Mo2FePt9 in #123 by HSE12 => average DOS within approximately ±0.4 eV of the Fermi level 0.385 states/eV per atom, spin polarization near the Fermi level 16.13 %, largest local spin magnetic moment μ_spin 3.983 Bohr magnetons
Pb3Si4C2Ge5 in R3m, on the lattice of Sn3Si4C2Ge5 by DFT-LDA => average DOS within approximately ±0.4 eV of the Fermi level 0.197 states/eV per atom
Ni2BiSbO8 in #44 by DFT-LDA => average DOS within approximately ±0.4 eV of the Fermi level 0.387 states/eV per atom, spin polarization near the Fermi level -33.70 %, largest local spin magnetic moment μ_spin 0.739 Bohr magnetons
Nb5B6 in #65, (001) plane strained biaxially by -1% by r2SCAN meta-GGA => average DOS within approximately ±0.4 eV of the Fermi level 0.268 states/eV per atom, energy difference ΔE with respect to the unstrained lattice 4.126 meV atom⁻¹, avg. in-plane stress (+ = tension) -6.075 GPa
Sc6Zn6SnPb2 in #12 by vdW-DF-cx => average DOS within approximately ±0.4 eV of the Fermi level 0.740 states/eV per atom
Ga7N3As4 in #160, external pressure of 8 GPa by r2SCAN+D3(BJ) => average DOS within approximately ±0.4 eV of the Fermi level 0.053 states/eV per atom
Ag4Cu5Al3 in #156 by AM05 => average DOS within approximately ±0.4 eV of the Fermi level 0.262 states/eV per atom
NbMoSiC3 in #156, P3m1 ordering, 21% unlike pairs by HSE06 hybrid DFT (remark: doubtful: a label or description may not fit the structure that was computed) => average DOS within approximately ±0.4 eV of the Fermi level 0.340 states/eV per atom
Mg5CoS6 in #12 by DFT-LDA => average DOS within approximately ±0.4 eV of the Fermi level 0.397 states/eV per atom, spin polarization near the Fermi level -72.04 %, largest local spin magnetic moment μ_spin 2.270 Bohr magnetons
Zr2NbReS8 in #44, ε_[001] = +0.75%, uniaxial by r2SCAN+D3(BJ) => average DOS within approximately ±0.4 eV of the Fermi level 0.291 states/eV per atom, energy difference ΔE with respect to the unstrained lattice 0.466 meV atom⁻¹, axial stress under uniaxial loading (tensile positive) 1.039 GPa
CoAg6Al in #123 by SOGGA => average DOS within approximately ±0.4 eV of the Fermi level 0.597 states/eV per atom, largest local spin magnetic moment μ_spin 1.695 Bohr magnetons
Cd6SnS3Se4 in #8, (001) plane strained biaxially by +2% by DFT-LDA => average DOS within approximately ±0.4 eV of the Fermi level 0.099 states/eV per atom
Ti2Rh2Co2ZnAl in P-4m2 by HSE03 => average DOS within approximately ±0.4 eV of the Fermi level 0.487 states/eV per atom
Ti5Co2 in #15, ε_[010] = -2%, uniaxial by HSE06 hybrid DFT (remark: doubtful: the average over energy may be far from the value at the Fermi level itself, and can even change the other way) => average DOS within approximately ±0.4 eV of the Fermi level 0.456 states/eV per atom
Ti2FeAuCo2Al2 in #115 by AM05 => average DOS within approximately ±0.4 eV of the Fermi level 0.605 states/eV per atom, largest local spin magnetic moment μ_spin 0.938 Bohr magnetons
TiPdGe in #62, external pressure of 20 GPa by r2SCAN meta-GGA => average DOS within approximately ±0.4 eV of the Fermi level 0.343 states/eV per atom
Co3Cu2AgSb6 in #148 by OFR2 => average DOS within approximately ±0.4 eV of the Fermi level 0.634 states/eV per atom
MnCoSn in Cmcm by HSE06 hybrid DFT (remark: doubtful: it relaxed to a cell whose proportions differ from the given one's by over 8%) => average DOS within approximately ±0.4 eV of the Fermi level 0.322 states/eV per atom, spin polarization near the Fermi level -16.91 %, largest local spin magnetic moment μ_spin 4.210 Bohr magnetons
Ag2P2Se7 in #12 by DFT (PBEsol) => average DOS within approximately ±0.4 eV of the Fermi level 0.700 states/eV per atom
La2Cu2O5 in Pbam, -1.2% biaxial strain in the (001) plane by HSE06 hybrid DFT => average DOS within approximately ±0.4 eV of the Fermi level 0.173 states/eV per atom, energy difference ΔE with respect to the unstrained lattice 2.852 meV atom⁻¹, avg. in-plane stress (+ = tension) -3.107 GPa
W3VS7Te in #156, alternating spin-up and spin-down (0001) planes by rev-vdW-DF2 => average DOS within approximately ±0.4 eV of the Fermi level 0.205 states/eV per atom, largest local spin magnetic moment μ_spin 0.648 Bohr magnetons, ΔE with respect to the FM-initialized state -0.68 meV per V atom
ordered NbSe0.75S1.25 in #156 by OFR2 => average DOS within approximately ±0.4 eV of the Fermi level 0.552 states/eV per atom
In6N3PAs2 in #156, P3m1 ordering, 0% unlike pairs by r2SCAN meta-GGA => average DOS within approximately ±0.4 eV of the Fermi level 0.085 states/eV per atom, relative energy taking the P3m1 atomic ordering with 33% unlike-species pairs as zero -27.50 meV atom⁻¹
MnCo3Ga2 in #164, external pressure of 6 GPa by r2SCAN meta-GGA => average DOS within approximately ±0.4 eV of the Fermi level 0.574 states/eV per atom, spin polarization near the Fermi level 22.84 %, largest local spin magnetic moment μ_spin 3.184 Bohr magnetons
Ni7Zn3 in #12, NM calculation by DFT (PBEsol) => average DOS within approximately ±0.4 eV of the Fermi level 1.185 states/eV per atom, total energy relative to the FM-initialised calculation 5.12 meV per Ni atom
NbPdSi in #62 by HSEsol+SOC => average DOS within approximately ±0.4 eV of the Fermi level 0.428 states/eV per atom
ordered Mo0.5W0.5B2 in #166, R-3m ordering, 14% unlike pairs by GAM => average DOS within approximately ±0.4 eV of the Fermi level 0.271 states/eV per atom
MnRu2Ga in R-3m, -1.5% biaxial strain in the (10-10) plane by r2SCAN meta-GGA => average DOS within approximately ±0.4 eV of the Fermi level 0.497 states/eV per atom, largest local spin magnetic moment μ_spin 3.002 Bohr magnetons, energy difference ΔE with respect to the unstrained lattice 8.987 meV atom⁻¹, avg. in-plane stress (+ = tension) -7.518 GPa
CdPbAs2 in Ama2, on the lattice of CdSnAs2 by HSE06 hybrid DFT => average DOS within approximately ±0.4 eV of the Fermi level 0.078 states/eV per atom
Hf2Cr3Si in P63/mmc by HSE06 hybrid DFT => average DOS within approximately ±0.4 eV of the Fermi level 0.648 states/eV per atom
Ba3N2 in #12 by EV93 => average DOS within approximately ±0.4 eV of the Fermi level 0.580 states/eV per atom
BaTa4C6 in #123, lattice parameters set to BaTa4O6 values by LAK => average DOS within approximately ±0.4 eV of the Fermi level 0.487 states/eV per atom